{"compound": "cubic Na (110) deposited on rhombohedral CdCN₂ (011̄2)", "method": "r2SCAN+rVV10 with HSE06 band edges", "remark": "this method failed a lab check: a barrier's change between two metals on one substrate", "E_c − E_F at the interface [eV]": 1.18, "E_F − E_v at the interface [eV]": 2.41}
{"compound": "amorphous Sr0.6Y0.4O1.2 on GaN", "method": "r2SCAN with hybrid band edges", "remark": "a learned potential made the glass; this method failed a lab check: barrier for electrons", "electron injection barrier [eV]": 1.28}
{"compound": "Im-3m Nb(110) on P3121 Te(10-10)", "method": "r2SCAN+rVV10 with HSE06 band edges", "remark": "this method failed a lab check: a barrier's change between two metals on one substrate", "E_c − E_F at the interface [eV]": 0.437, "E_F − E_v at the interface [eV]": -0.0250}
{"compound": "R-3m PtCoO2(01-12) on I41/amd LuVO4(100)", "method": "r2SCAN+rVV10 with HSE06 band edges", "remark": "this method failed a lab check: a barrier's change between two metals on one substrate", "E_c − E_F at the interface [eV]": 0.914, "E_F − E_v at the interface [eV]": 3.51}
{"compound": "Ge (100) covered by V₃Si", "method": "r2SCAN with HSE06 band edges", "E_c − E_F at the interface [eV]": 0.641, "E_F − E_v at the interface [eV]": 0.0121}
{"compound": "InAs (110) covered by Gd", "method": "r2SCAN with HSE06 band edges", "remark": "this method failed a lab check: a barrier's change between two contacts on one III–V crystal; this method failed a lab check: a barrier's change between two nitrides or other such compounds on Si or Ge; 4f levels left out", "E_c − E_F at the interface [eV]": -0.539, "E_F − E_v at the interface [eV]": 0.788}
{"compound": "Ge (111) covered by Ti", "method": "r2SCAN with HSE06 band edges", "E_c − E_F at the interface [eV]": 0.537, "E_F − E_v at the interface [eV]": 0.115, "expt.": "Ti on Ge: Schottky barrier for electrons 0.56 eV (n-type)"}
{"compound": "Si (111) covered by Pt", "method": "r2SCAN with HSE06 band edges", "E_c − E_F at the interface [eV]": 0.665, "E_F − E_v at the interface [eV]": 0.454, "expt.": "Pt on Si: Schottky barrier for electrons 0.9 eV (298 K, n-type, before silicide formation), Schottky barrier for holes 0.25 eV (p-type; thin platinum silicide layer forms at interface)"}